DFT results

Crystal, Case, Functional, Remark, Valence band maximum below the vacuum level [eV]
MoTe2, 2D sheet, GGA-PBE, -, 4.89
Sb2Te3, 2D sheet, r²SCAN, -, 5.04
GeSb2Te4, 2D sheet, GGA-PBE, -, 4.94
TiSSe, "2D sheet, at the lattice parameters of SnSSe", HSE, doubtful, 6.45
GeSSe, 2D sheet, PW91, doubtful, 6.09
SnSe2, sheet, optB88-vdW, -, 6.24
GeBi2Te4, 2D sheet, r²SCAN, -, 5.31
ScSbSTe2, 2D sheet, LAK, doubtful, 5.87
CuI, "2D sheet, uniaxially strained in-plane by -3%, normal to a shortest lattice vector", GGA-PBE, -, 4.70
HgSbSe2S, sheet, GGA-PBE, -, 5.78
Mo2SSe3, 2D sheet, GGA-PBE, doubtful, 5.30
PbZnSe2, 2D sheet, LDA, doubtful, 6.27